Formula & Space group & System & Functional & Remark & Result \\
\hline
O vacancy in W(110)/a-SiO$_{2}$/W(110) with Δn_O = +1.8 nm⁻² & - & in the a-SiO$_{2}$ dielectric, 8.0 Å from the terminating plane of the electrode at interface 2, first shell of 2 Si, density per area 8.8×10¹³ cm⁻² & r2SCAN meta-GGA & one site in one model & equilibrium defect charge state at the electrode's Fermi level 0.00 e; defect-induced gain in Bader electrons of the electrode 0.07; shortest Si···Si distance across the vacancy site 2.46 angstrom \\
layer of F adatoms on the Si-terminated (10$\bar{1}$2) surface of NbSi$_{2}$ & - & periodic surface cell of 1.53 square nanometres & rev-vdW-DF2 & not checked against measurements; the surface itself rearranges & E$_{form}$ per adsorbate (mean, 7.8 nm⁻², F$_{2}$(g) reference) -3.99 eV; E$_{form}$ per adsorbate (mean, 9.8 nm⁻², F$_{2}$(g) reference) -3.95 eV; E$_{form}$ per adsorbate (mean, 11.7 nm⁻², F$_{2}$(g) reference) -3.93 eV; E$_{form}$ per adsorbate (mean, 13.7 nm⁻², F$_{2}$(g) reference) -3.91 eV \\
gas-phase electron-impact dissociative ionization e + ClOF → ClF⁺ + O + 2e & - & - & ωB97M-V//ωB97X-D3(BJ) & not checked against measurements & thermochemical threshold at 0 K 14.18 eV \\
aqueous cleavage of the Si-O bond of Si(CH3)2-O in the ring Si(CH3)2O(SiH2O)2 (a cluster model of a low-k organosilicate) by OH⁻ & - & 3 additional explicit H₂O, etchant at 1 mol L⁻¹, associative reaction path & LC-ωPBE-D3(BJ)/SMD//B3LYP-D4 & this method missed its lab check; the change with temperature is unreliable & log10 k (Eyring, per bond, k in s⁻¹, 80 °C, 1 M etchant) 1.5 \\
In$_{2}$O$_{3}$ in the amorphous phase & - & O atom (bonded to 4 In; 3.06 Å from the defect) (the higher in coupling of 2 such) at an O vacancy holding two H (charge 0; as two H on metals; the missing O was bonded to 4 In; nearest metals In at 2.1 Å, In at 2.4 Å, In at 2.7 Å, In at 2.8 Å and In at 3.5 Å) & LAK on r2SCAN geometries & such values missed their lab check; a learned potential made the glass; includes a lasting rearrangement of the glass & C_Q (e²qQ/h) of ¹⁷O 2.39 MHz \\
Al(CH$_{3}$)ClF(ads) on Al$_{3}$Ta(110) with Al termination & - & - & detailed balance with unit sticking on RPBE//rev-vdW-DF2 & the same calculation in rev-vdW-DF2 missed its lab check on binding energies & log₁₀ of the desorption rate coefficient in s⁻¹ at 200 °C 4.5; log₁₀ of the desorption rate coefficient in s⁻¹ at 300 °C 6.7; log₁₀ of the desorption rate coefficient in s⁻¹ at 400 °C 8.2 \\
rutile SnO$_{2}$ & P4$_{2}$/mnm & tungsten dopant on a tin site ($\mathrm{W_{Sn}}$), μ$_{tot}$(q = +2) = 0 μB, μ$_{tot}$(q = +1) = 1 μB & HSE06 hybrid DFT & such values missed their lab check & reorganisation energy λ for q = +2, starting at the q = +1 equilibrium geometry 0.88 eV; mean number of phonons emitted (Huang–Rhys factor) on relaxing in charge state +2 from the charge +1 geometry 19; effective phonon energy at charge +2, +2/+1 configuration coordinate 37 meV; reorganisation energy λ for q = +1, starting at the q = +2 equilibrium geometry 0.86 eV; mean number of phonons emitted (Huang–Rhys factor) on relaxing in charge state +1 from the charge +2 geometry 19; effective phonon energy at charge +1, +2/+1 configuration coordinate 37 meV \\
IrAl & Pm-3m & free-standing 0.57 nm diameter [110] nanowire, 8 atoms per repeat, as Al4Ir4 & PBEsol on rescaled r2SCAN geometries & this method missed its lab check on elements' work functions; counted from a Fermi level inside its gap & workfunction ϕ 4.63 eV \\
a-InGaZnO$_{4}$ (low density, 5.53 g/cc) & - & Ga atom (bonded to 4 O at 1.80 to 1.93 Å), sample 7, generated by quenching, no defect introduced & r2SCAN meta-GGA & such values missed their lab check; a learned potential made the glass & ⁷¹Ga QCC (C_Q) 16.9 MHz; η (EFG) 0.66 \\
RuAl & Pm-3m & W on Ru's site at the top of the slip by [001] on (110) & RPBE on r2SCAN geometries & not checked against measurements; the straight path's top, though a path that relaxes sideways is lower & E$_{seg}$ at the site nearest the fault plane, negative for binding -0.085 eV; ΔE$_{seg}$ (most favorable site near the fault, negative = segregation favored) -0.074 eV \\
initially bare wurtzite ZnO(10-10), after adsorbing 8.9 HCl per nm² & - & removal of one surface atom as ZnCl2(g), 1.34 nm² cell & r2SCAN+rVV10 & not checked against measurements; a rebuilt layer, which a real surface needn't reach; an upper bound & E$_{rem}$, lowest value among the sites found, any ligands sourced from the surface 2.09 eV \\
TiO$_{2}$ (rutile, P4₂/mnm, clean (110) surface) & - & etch step *OH + *OH → *O + H2O(g) (H2O forming from OH and a neighbouring OH; once the site has reacted with 2 HBr), in-plane supercell area: 1.15 nm2 & RPBE//r2SCAN+rVV10 & not checked against measurements; a better way to the gas may need less; sensitive to the slab's thickness & product desorption energy 0.75 eV \\
TiO$_{2}$ in the rutile structure with Ba on 1 of the Ti sites and 1 O site left vacant in 16 formula units & - & energetically most favorable arrangement found, stress-free (P1), referred to the ideal rutile cell with a ≤ b & r2SCAN+rVV10 & not checked against measurements; the rutile cell is partly reconstructed; the rutile cell can't hold a distortion that may lower it & lattice parameter a 4.580 angstrom; b 4.706 angstrom; cell length c 2.978 angstrom; cell volume divided by the number of formula units 32.08 Å^3; largest deviation of α, β or γ from 90° 1.2 degrees \\
α-quartz SiO$_{2}$ & P3$_{2}$21 & interstitial hydrogen ($\mathrm{H_{i}}$), charge 0, spin 1/2, about C2 symmetry, nucleus: Si with 4 O at 1.61 Å, 2.81 Å from the atom with the most spin, mean of 2 alike & PBEsol on HSE06 geometries & this charge is never the stable one & Voronoi spin population of the atom 0.000 electrons \\
Zn substituting for Si at the (011) twin boundary in C54 TiSi$_{2}$ & - & solute density 3.53 per nm², axis labels chosen so that a < b < c & PBEsol + Landauer transport & the same calculation in r2SCAN missed its lab check on pure metals' clean boundaries; may not be converged & Δγ$_{GB}$ (specific resistance change from the clean GB) 0.703 fΩ m²; area-specific resistance 1.49 fΩ m²; average electron reflection coefficient 47.6 %; conductance per area from the Landauer formula 0.3201 ×10¹⁵ S/m² \\
zinc-blende BAs & - & selenium dopant on an arsenic site ($\mathrm{Se_{As}}$), charge state +1 & HSE06 hybrid DFT & - & Se self-force constant (same in all directions) 17.2 eV/Å² \\
hydrogen adatom on carbon-precovered molybdenum (110) (9.1 × 10¹⁴ C atoms/cm²) & - & periodic surface cell of 1.75 square nanometres & optB88-vdW//rev-vdW-DF2 & the same calculation in rev-vdW-DF2 missed its lab check on clean surfaces; the surface itself rearranges; the layer rearranges into a lower form than its reference; may include a further rebuilding of the surface; the clean surface's cell may differ in width & E$_{ads}$ − E$_{ads}$(clean surface), positive if weaker -0.60 eV \\
protonolysis reaction RhCl₃(g) + HI(g) → RhCl₂I(g) + HCl(g) & - & - & collision theory for hard spheres 5 Å across & not checked against measurements; no saddle was found, and the real rate may be far lower; needs a change of spin, so may be far slower & log10 of the upper limit to the high-pressure rate constant (cm³ molecule⁻¹ s⁻¹) for the triplet pathway at 100 °C -9.6; log10 of the upper limit to the high-pressure rate constant (cm³ molecule⁻¹ s⁻¹) for the triplet pathway at 200 °C -9.6; log10 of the upper limit to the high-pressure rate constant (cm³ molecule⁻¹ s⁻¹) for the triplet pathway at 300 °C -9.5; log10 of the upper limit to the high-pressure rate constant (cm³ molecule⁻¹ s⁻¹) for the triplet pathway at 400 °C -9.5 \\
bare W(110) & - & (cyclopentadienyl)tris(dimethylamido)hafnium adsorbed on a full inhibitor layer of butanal (bound by butanal → C4H7O* + ½ H2; 4.0 per nm²), 1.48 nm² cell, gas at 10 Pa & transition-state theory on optB88-vdW//r2SCAN+rVV10 & not checked against measurements; with estimated vibrations & log10 of the fractional coverage of physisorbed or chemisorbed intact molecules in equilibrium with the gas at 250 °C, not counting reactions -8.0 \\
tetragonal HfO$_{2}$ in P42/nmc with Al at 6.25% and Sc at 6.25% of the cation sites and O vacancies at 3.12% of the O sites for charge neutrality & - & stress-free, Hf$_{28}$Al$_{2}$Sc$_{2}$O$_{62}$ SQS supercell, one configuration & r2SCAN+rVV10 & the tetragonal cell is distorted, and is tetragonal only on average & average QTAIM atomic charge of Al 2.58 e; average QTAIM atomic charge of Hf 2.73 e; average QTAIM atomic charge of Sc 2.13 e; average QTAIM atomic charge of O -1.38 e \\
amorphous Al2O3 on amorphous InGa3Zn2O8 & - & O atom (bonded to 3 Al at 1.75 to 1.97 Å; 5.6 Å into the amorphous Al2O3 from the interface) in a stack & PBEsol ΔSCF on HSE06 geometries & atoms' shifts narrowly missed their lab check; one small model of the interface; includes this model's interface dipole & O 1s core-electron binding energy shift (ΔCEBE), with the a-InGa$_{3}$Zn$_{2}$O$_{8}$ interior average set to zero 0.20 eV; initial-state O 1s core-level shift with respect to the average line position inside the a-InGa$_{3}$Zn$_{2}$O$_{8}$ -0.97 eV; ΔBE(O 1s) from final-state screening (vs. a-InGa$_{3}$Zn$_{2}$O$_{8}$ interior average) 1.17 eV \\
wz-AlN:Ca,Ti with 4.17% Ca and 4.17% Ti as percentages of all cation sites & - & stress-free, Al$_{44}$Ca$_{2}$Ti$_{2}$N$_{48}$ SQS supercell, one configuration & r2SCAN+rVV10 & - & mean Z* of N normal to the c axis -2.57 e; mean Z*$_{∥}$(N), parallel to c -2.74 e \\
α-Al$_{2}$O$_{3}$ & R$\bar{3}$c & nitrogen dopant on an oxygen site ($\mathrm{N_{O}}$), orientationally averaged, 1×10²⁰ cm⁻³ defects in the +5 charge state, N displaced on relaxation into an interstitial–vacancy-like pair, without phonon–carrier scattering & r2SCAN + T-matrix and Boltzmann transport & this method missed its lab check on dopants that give free carriers; the defect's scattering is probably a little low & lattice thermal conductivity suppression (1 − κ$_{L}$/κ$_{L}$,0) at 300 K 36 %; 300 K thermal resistivity rise due to defects 14 m K/kW \\
4H-SiC(0001), with one H on each top Si atom, after adsorbing 6.1 HF per nm² & - & in-plane supercell area: 0.98 nm2 & r2SCAN+rVV10 & a rebuilt layer, which a real surface needn't reach; on the hexagonally stacked one of this polytype's two terraces & average Bader charge, before surface modification, on surface C atoms that receive 1 added H -2.89 e; q_C from Bader analysis, averaged over surface C with 1 bonded added H, after modification -2.18 e; mean C–Si back-bond length before modification, for back bonds that stay intact, surface C bonded to 1 of the added H 1.883 angstrom; avg. C-Si back bond length, modified surface, intact bonds, surface C with 1 added H 1.875 angstrom \\